Simulation summary

monoclinic Na2SO3 in No. 14 / GGA-PBEsol / formation energy -1.74 eV/atom [measured: Na2SO3 (P-3): formation enthalpy -263.1 kcal/mol (298 K)]
hexagonal HfZrAsP in No. 187 / r2SCAN meta-GGA / formation energy -1.43 eV/atom
orthorhombic TaTiCo2 in No. 47, Pmmm order / GGA-PBEsol (remark: doubtful) / formation energy -0.26 eV/atom
monoclinic TaNb3Pt2Si4 in No. 8 / r2SCAN+rVV10 (remark: doubtful: it includes the strain energy of another functional's geometry) / formation energy -0.76 eV/atom
Ni2CuS6 in C2/m / MACE-MPA-0 (machine-learned potential) (remark: doubtful: it includes the strain energy of another functional's geometry) / formation energy -0.13 eV/atom
orthorhombic Nb2Co2Al in No. 71 / DFT-LDA / formation energy -0.30 eV/atom
tetragonal Na5CuO2Te in No. 123 / WC (remark: doubtful: it includes the strain energy of another functional's geometry) / formation energy -1.07 eV/atom
trigonal TiV2SSe5 in No. 156 / r2SCAN+rVV10 / formation energy -1.03 eV/atom
monoclinic Si2SnGe in No. 12 / LAK (remark: doubtful: it includes the strain energy of another functional's geometry) / formation energy 0.82 eV/atom
monoclinic CoPt2PdGe4 in No. 6 / r2SCAN meta-GGA (remark: doubtful: it includes the strain energy of another functional's geometry) / formation energy -0.39 eV/atom
Cr3SiP in Cmcm / SevenNet-0 (machine-learned potential) / formation energy -0.33 eV/atom
tetragonal Ti2Co4IrPt in No. 123 / MACE-MPA-0 (machine-learned potential) / formation energy -0.47 eV/atom
monoclinic Na2YLaO4 in No. 10 / MACE-MPA-0 (machine-learned potential) / formation energy -2.84 eV/atom
tetragonal SrLa2Se2F4 in No. 139 / GGA-PBEsol / formation energy -3.34 eV/atom
WMoRuNi in Pmm2 / RPA@r2SCAN / formation energy 0.07 eV/atom
trigonal ZrMo3S5Te3 in No. 156 / rev-vdW-DF2 / formation energy -0.78 eV/atom
rock-salt HgSe / PET-MAD-S 1.6 (machine-learned potential) / formation energy -0.11 eV/atom [measured: HgSe (F-43m): formation enthalpy -43.3 kJ/mol, or -0.224 eV/atom]
trigonal NiAg2Cu3Sn6 in No. 156 / r2SCAN meta-GGA / formation energy 0.00 eV/atom
tetragonal PbPd6Bi in No. 123 / SevenNet-0 (machine-learned potential) / formation energy -0.27 eV/atom
trigonal Cd2Al2S2Se3 in No. 164 / PET-OMAD-S (machine-learned potential) (remark: doubtful: it includes the strain energy of another functional's geometry) / formation energy -0.72 eV/atom
La3Pt2CuIn3 in P-62m / GAM / formation energy -0.61 eV/atom
YSc2GaN4 in Cm / RPA@r2SCAN / formation energy -1.49 eV/atom
tetragonal Mn5Ga2Al in No. 139 / r2SCAN meta-GGA (remark: not the ground state; doubtful: it relaxed to a cell whose proportions differ from the given one's by over 8%) / formation energy -0.18 eV/atom
rhombohedral Mn12Si5 in No. 155 / BEEF-vdW (remark: doubtful: it includes the strain energy of another functional's geometry) / formation energy -0.26 eV/atom
orthorhombic CdPb2ZnO4 in No. 44 / r2SCAN+rVV10 / formation energy -1.16 eV/atom
rhombohedral SnBi2HfO6 in No. 146 / HSE06 hybrid DFT / formation energy -1.78 eV/atom
rhombohedral In2B2Al3As7 in No. 160 / PET-OMat-S (machine-learned potential) / formation energy -0.04 eV/atom
Zr3CO in R-3 / r2SCAN meta-GGA / formation energy -1.60 eV/atom
cubic Ba2IrZnO6 in No. 225 / r2SCAN meta-GGA / formation energy -2.02 eV/atom
Co4PtCu in P-6 / GGA-PBEsol / formation energy 0.03 eV/atom
trigonal Ag3HfRh8 in No. 156 / PET-MAD-S 1.6 (machine-learned potential) / formation energy -0.03 eV/atom
hexagonal YPd2Tl3 in No. 191 / GGA-PBEsol / formation energy -0.18 eV/atom